trimagnesium diphosphide (Mg3P2) [#167]; r2SCAN+rVV10; mass per unit volume: 2.17 g/cc; energy relative to competing phases: 69 meV atom⁻¹; cohesive energy of the solid: 3.25 eV/atom; vs lab value: Mg3P2 (Ia-3): density = 2.055 g/cm³
Al4Pt3 [#123]; DFT-r2SCAN; mass per unit volume: 10.55 g/cc; energy relative to competing phases: 146 meV atom⁻¹; cohesive energy of the solid: 5.43 eV/atom; total DOS at the Fermi energy: 0.36 per eV per atom
sodium metaborate (NaBO2) [#14]; DFT-r2SCAN; mass per unit volume: 2.13 g/cc; cohesive energy of the solid: 5.63 eV/atom; vs lab value: NaBO2 (hexagonal, R-3c): density = 2.464 g/cm³
CaAuBi [F-43m]; DFT-r2SCAN; mass per unit volume: 8.99 g/cc; energy relative to competing phases: -118 meV atom⁻¹; cohesive energy of the solid: 3.41 eV/atom; total DOS at the Fermi energy: 0.09 per eV per atom
K2RhGaH6 [Fm-3m]; DFT-r2SCAN; mass per unit volume: 3.48 g/cc; energy relative to competing phases: 115 meV atom⁻¹; cohesive energy of the solid: 2.64 eV/atom
Au5Na3K2H15 [#139]; DFT-r2SCAN; mass per unit volume: 6.05 g/cc; energy relative to competing phases: 37 meV atom⁻¹; cohesive energy of the solid: 2.45 eV/atom
NiSc2LiC4 [#71]; DFT-r2SCAN; mass per unit volume: 3.98 g/cc; energy relative to competing phases: 93 meV atom⁻¹; cohesive energy of the solid: 5.89 eV/atom; total DOS at the Fermi energy: 0.18 per eV per atom
Cd2TeI2 [#119]; r2SCAN+rVV10; mass per unit volume: 5.21 g/cc; energy relative to competing phases: 25 meV atom⁻¹; cohesive energy of the solid: 2.22 eV/atom
BaPt3P4 [P6/mmm]; DFT-r2SCAN; mass per unit volume: 7.72 g/cc; cohesive energy of the solid: 4.82 eV/atom; total DOS at the Fermi energy: 0.043 per eV per atom
bismuth orthophosphate (BiPO4) [#141]; DFT-r2SCAN; mass per unit volume: 6.43 g/cc; energy relative to competing phases: 31 meV atom⁻¹; cohesive energy of the solid: 4.90 eV/atom; vs lab value: BiPO4 (P21/m): density = 6.323 g/cm³
CaRhGeH [P-6m2]; DFT-r2SCAN; mass per unit volume: 5.93 g/cc; energy relative to competing phases: 194 meV atom⁻¹; cohesive energy of the solid: 4.03 eV/atom; total DOS at the Fermi energy: 0.57 per eV per atom
α-ditantalum carbide [#164]; r2SCAN+rVV10; mass per unit volume: 15.09 g/cc; energy relative to competing phases: -106 meV atom⁻¹; cohesive energy of the solid: 8.84 eV/atom; total DOS at the Fermi energy: 0.21 per eV per atom; vs lab value: density = 15.1 g/cm³ (298 K); Ta2C (hexagonal): cohesive energy = 8.58 eV per atom (atomization energy from thermochemical data at 298 K)